Computed values

* the gas-phase dissociative ionization e⁻ + VH(NHMe)3 → V(NHMe)3 + H⁺ + 2 e⁻: B2GP-PLYP-D3(BJ)//ωB97X-D3(BJ) (remark: not checked against measurements) thermochemical threshold energy at 0 K 16.15 eV
* O_ad on RuAl(100) (Al termination), 7 O* per cell, areal density 9.8 nm⁻², weakest-binding O at its minimum-energy site, other O* staying adsorbed: rev-vdW-DF2 (remark: the layer reconstructs the surface, and other reconstructions may be lower) height of O above the clean surface's top atoms 0.14 Å, distance from O to the nearest Al 1.82 Å, distance from O to the nearest Ru 2.13 Å, distance from O to the nearest other O of the layer 2.71 Å, Bader charge of O -1.40 e
* α-quartz SiO2 (P3_221, trigonal), pair made of As on the Si site and C on the O site, net spin moment: 0 μB for charge -1, 1 μB for charge -2, metastable defect configuration for charge -1: r2SCAN (remark: it has rearranged away from the named sites; one charge is never the lowest (negative U); the pair isn't bound at some charges; this method missed its lab check) transition level above valence band (-1/-2) 5.91 eV, transition level below conduction band (-1/-2) 0.70 eV
* reaction Hf(NH2)CpCl2* → Hf(HCl)Cp(NH)Cl* on Hf/N-terminated HfN(100): RPBE//rev-vdW-DF2 (remark: probably too high; no saddle, and the path may rise further; the top lies below the separated reactants or products) energy of the proposed path's top above the adsorbed reactant 2.55 eV
* W on Zr's site in amorphous Zr41Si11N48, mean over sites: PBEsol on r2SCAN geometries (remark: not checked against measurements; a learned potential made the glass; sites were chosen for an easy hop of the host's atom) binding energy to a neighbouring Zr vacancy (positive if they attract) 0.15 eV, activation energy of the vacancy hop relative to Zr's own (barrier difference less binding) -0.16 eV
* cassiterite (SnO2), pair made of N on the O site and Sb on the Sn site, charge +1, spin 1/2, about Cs symmetry, nucleus: N with 1 Sb at 2.07 Å and 2 Sn at 2.14 Å, part of the defect and with the most spin: r2SCAN on HSE06 geometries (remark: in a test radical the isotropic part was over 25% off the all-electron value) isotropic ¹⁴N hyperfine coupling a 59.2 MHz, axial ¹⁴N hyperfine coupling b (A∥ = a + 2b) 41.3 MHz
* Al(CH3CH(CH2)CH3)2Cl adsorbed on Al/Cu-terminated η2-CuAl(001) (axes b < c < a): detailed balance with unit sticking on optB88-vdW//rev-vdW-DF2 (remark: the same calculation in rev-vdW-DF2 missed its lab check on binding energies) log10 of the desorption rate constant in s⁻¹ (200 °C) -3.7, log10 of the desorption rate constant in s⁻¹ (300 °C) 0.2, log10 of the desorption rate constant in s⁻¹ (400 °C) 2.9
* GaAl3P4 (P-43m), Nb on Ga's site, an ordered alloy: HSE06 lowest stable charge 0.00 e
* an O dangling bond (backed by two Hf) near the interface of amorphous HfO2 on monolayer MoS2, 1.2 Å into the amorphous HfO2 from interface 1, total charge 0, reaction: O-H + H′2 → O-H′ + HH′: r2SCAN+rVV10 + harmonic transition-state theory (remark: one path at one site in one model; only H's modes are counted; no tunnelling; not checked against measurements) kinetic isotope effect on the forward rate, hydrogen over deuterium (at 125 °C) 4.7, kinetic isotope effect on the forward rate, hydrogen over deuterium (at 400 °C) 3.3, kinetic isotope effect on the reverse rate, hydrogen over deuterium (at 125 °C) 4.7, kinetic isotope effect on the reverse rate, hydrogen over deuterium (at 400 °C) 3.3
* β-Si3N4(0001) surface terminated with 6.0 NH2 and 6.0 NH per nm², band of the antisymmetric N-H stretch of weakly hydrogen-bonded NH2 bonded to Hf and Si (the higher in wavenumber of 2 such; one mode per cell) at the reacting site after the step N-H* + N-Hf(NH2)3* → (N)2Hf(NH2)2* + NH3 (earlier: HfCl4 binds at N-H and loses Cl as HCl, then NH3 replaces the grafted group's Cl with NH2, releasing HCl (three times)), simulation cell of 1.5 nm²: PBEsol (remark: such values missed their lab check in r2SCAN+rVV10; the product may have lower forms) harmonic wavenumber 3470 cm-1
* gaseous WCl5(NiPr2)⁻, doublet, anion of: pentachloro(diisopropylamido)tungsten: ωB97X-D3(BJ) shortest W-Cl distance (center to ligand) 2.354 Å, longest W-Cl distance (center to ligand) 2.412 Å, W-N distance 1.945 Å, smallest Cl-W-Cl angle 87 degrees, largest Cl-W-Cl angle 177 degrees, smallest Cl-W-N angle 91 degrees
* Si–N bond cleavage in Si(OH)3-N(CH3)SiH3 (a cluster model of SiCN) by F⁻ in aqueous solution, 3 extra explicit H2O, [etchant] = 1 M, associative pathway: ωB97M-V/SMD//B3LYP-D4 (remark: this method missed its lab check; ωB97M-V's Si-N barriers are far below those from measured etch rates) Gibbs energy barrier at 25 °C (largest rise from the reactants or any minimum reached first) 61.6 kJ/mol, log10 of the Eyring rate per bond in s⁻¹ (25 °C, 1 mol/L of etchant) 2.0, log10 of the second-order Eyring rate constant per bond in L mol⁻¹ s⁻¹ (25 °C, dilute limit) 2.0